[DFT (r2SCAN)] SrAl2ThO6 (strontium aluminum thorium oxide) (P4/mmm): theoretical E_g (direct) = 4.41 eV
[r²SCANh] Bi3Ge5PoO15(BO3) (P1): theoretical E_g (direct) = 4.35 eV, mass per unit volume = 6.03 g cm⁻³, E_compound − E_competing phases = 52 meV per atom
[hybrid DFT (HSE06)] Bi2O2(SO3) (P1): theoretical E_g (direct) = 3.82 eV
[hybrid DFT (HSE06)] AgZn2InSe4 (I-42m): theoretical E_g (direct) = 1.49 eV, theoretical band gap with SOC = 1.37 eV, mass per unit volume = 5.43 g cm⁻³, E_compound − E_competing phases = 15 meV per atom